Calculated properties

[r2SCAN+rVV10] Cmcm ScGe2(010) on Imma Zn2SnO4(001) [spinel (100)]: shortest distance across = 1.91 Å, interface dipole = -0.901 eV
[r2SCAN+rVV10] Im-3m Fe(110) on P-4m2 AlInP2(100) [zincblende (110)]: shortest distance across = 2.29 Å, interface dipole = 0.470 eV